Computed values

With r²SCAN, we obtain for an In atom (with a share of the trapped electrons; neighbours O at 2.06, 2.09 and 2.25 Å; nearest metal In at 2.76 Å; 2.13 Å from the defect) at an O vacancy holding one H (charge -1; as H on metal; the missing O was bonded to 2 In and 2 Zn; nearest metals In at 1.5 Å, In at 2.1 Å, Zn at 2.5 Å, Zn at 2.6 Å and Ga at 3.9 Å) in low-density a-InGaZnO4 (ρ = 5.24 g/cm³) (remark: such values missed their lab check, which had only other elements; a learned potential made the glass; metals trap two of the electrons, and in HSE06 such forms are almost never as stable as charge +1; the sign means little, as η is near 1) a ¹¹⁵In quadrupolar coupling constant C_Q of -282 MHz and an EFG asymmetry parameter η of 0.99.